First-principles data

Q: What does DD-PBE0 on HSE06 geometries give for Ca on Al's site next to Ca on Al's site in wurtzite AlN in P63mc (charge +1, spin 3/2, about C1 symmetry, nucleus: Al with 4 N at 1.86 to 1.89 Å, 1.86 Å from the atom with the most spin) (remark: the ground state is unsure)?
A: The quadrupole coupling constant C$_{Q}$(²⁷Al) is 4.13 MHz and the N↑ − N↓ in the atom's Voronoi cell is -0.003 electrons.

Task: estimate the rev-vdW-DF2 result for the reaction TiF4(g) + 6 SiH3Cl(g) → TiSi2(s) + SiF4(g) + 3 SiH2Cl2(g) + 6 H2(g) (remark: this method missed its lab check, putting depositions too far uphill).
Answer: ΔE$_{el}$ for the reaction -1.76 eV, free energy of reaction, ΔG$_{r}$, at 200 °C and a partial pressure of 1 bar for each gas -3.04 eV, free energy of reaction, ΔG$_{r}$, at 300 °C and a partial pressure of 1 bar for each gas -3.28 eV and free energy of reaction, ΔG$_{r}$, at 400 °C and a partial pressure of 1 bar for each gas -3.53 eV

Task: estimate the PBEsol on HSE06 geometries result for Hg$_\text{Hf}$ in monoclinic hafnia in P2$_{1}$/c (charge -3, spin 1/2, about C1 symmetry, nucleus: Hg with 6 O at 2.28 to 2.59 Å, part of the defect and with the most spin) (remark: this charge is never the stable one).
Answer: N↑ − N↓ in the atom's Voronoi cell 0.392 electrons

Q: What does PBE0-D3(BJ)/SMD//B3LYP-D4 give for aqueous Si–Ge hydrolysis (cluster: SiH(OH)$_{2}$-GeH$_{3}$, model for: SiGe, reagent: H2O, assisting species: NH$_{3}$) (with 3 extra explicit water molecules and 1 M etchant, via an associative route) (remark: this method missed its lab check)?
A: The Gibbs energy change ΔG for forming the prereaction complex from the separated reactants at 25 °C is 6.6 kJ mol⁻¹, the free energy of TS1 (Si–O formation with H transfer) relative to the isolated reactants at 25 °C is 48.9 kJ mol⁻¹, the relative Gibbs energy of intermediate 1 (adduct, 25 °C, separated reactants = 0) is 38.9 kJ mol⁻¹, the ΔG(separated reactants → Int2) at 25 °C, with the bond cleaved and a new substituent on the central atom is -7.8 kJ mol⁻¹, the ΔG‡ for H transfer via TS3 measured from the separated reactants at 25 °C is 5.6 kJ mol⁻¹ and the ΔG of the product complex vs. separated reactants (25 °C) is -68.2 kJ mol⁻¹.

Q: What does rev-vdW-DF2//r2SCAN+rVV10 give for the reaction Si-H* + Si3H8 → Si-SiH2(SiH3)* + SiH4 (ligand exchange on a hydrogen-ended surface) on Si(100)-(2×1):H (one H per dimer atom) (cell area 1.18 nm²) (remark: not checked against measurements)?
A: The forward barrier from the adsorbed state is 2.14 eV, the E(TS) − E(separated reactants) is 1.63 eV, the backward activation energy from the adsorbed product complex is 2.25 eV and the overall E$_{a}$ (max. rise from any state to a later state, incl. desorption) is 2.14 eV.

Q: What does r2SCAN give for a Zn atom (bonded to 4 O; 2.50 Å from the defect) at interstitial H (charge +1; as a hydroxyl; nearest metals Zn at 2.2 Å, Zn at 2.5 Å, In at 2.7 Å, In at 2.8 Å and Zn at 2.8 Å) in a-InZnO (In:Zn = 1:3) (remark: such values missed their lab check; a learned potential made the glass)?
A: The C_Q (e²qQ/h) of ⁶⁷Zn is 19.4 MHz and the electric field gradient asymmetry parameter is 0.37.

Task: estimate the HSE06 on r2SCAN geometries result for an In atom (bonded to 5 O at 2.03 to 2.34 Å) in amorphous In$_{2}$O$_{3}$ (a-In$_{2}$O$_{3}$) (pristine, quenched model 5) (remark: such values missed their lab check, which had only other elements; a learned potential made the glass).
Answer: C_Q (e²qQ/h) of ¹¹⁵In -276 MHz

Q: What does RPBE give for the Cr–vacancy pair moving on the Ta sublattice in WC-type tantalum mononitride (path: the lowest for long-range travel within one plane) (remark: not checked against measurements)?
A: The E$_{mig}$ is 3.13 eV, the activation volume for migration (positive when the barrier increases with pressure) is 3.4 Å3, the dE_m/dε for in-plane biaxial strain, (001) plane (ε > 0 in tension) is -129 meV/%, the lowest (signed) strain coefficient of the migration energy among orientations, under uniaxial tension along [100] is -102 meV/% and the upper limit over orientations of the slope of hopping barrier versus tensile strain, uniaxial loading along [100] is 66 meV/%.